Formula & Symmetry & Case & Method & Remark & Principal ¹¹⁵In hyperfine coupling constant of smallest magnitude [MHz] & Intermediate-magnitude principal value of the ¹¹⁵In hyperfine tensor [MHz] & Principal ¹¹⁵In hyperfine coupling constant of largest magnitude [MHz] \\
\hline
bixbyite In2O3 & Ia-3 & Mo on In's site next to N on O's site, charge +1, spin 1/2, on the In site with 6 O at a mean 2.19 Å, about C1 symmetry, nucleus: In with 6 O at 2.12 to 2.27 Å, 3.37 Å from the atom with the most spin & HSE06 hybrid DFT & the isotropic part lacks core polarization & 179 & 179 & 191 \\
InGaZnO4 (IGZO) & P2/m & complex of a missing indium atom and nitrogen replacing oxygen (v_In–N_O), Ga and Zn ordered in rows, charge +1, spin 1/2, on the In site with 6 O at a mean 2.19 Å and the O site with 1 Ga and 3 In at a mean 2.15 Å, about C1 symmetry, nucleus: In with 6 O at 2.13 to 2.42 Å, 2.84 Å from the atom with the most spin & HSE06 hybrid DFT & the isotropic part lacks core polarization & 16.3 & 17.1 & 22.4 \\
InP (indium(III) phosphide) & - & complex of phosphorus on the indium site and phosphorus on the indium site (P_In–P_In), charge -1, spin 1/2, about C1 symmetry, nucleus: In with 4 P at 2.55 to 2.57 Å, 3.74 Å from the atom with the most spin & HSE06 hybrid DFT & this charge is never the stable one; the isotropic part lacks core polarization & 206 & 209 & 227 \\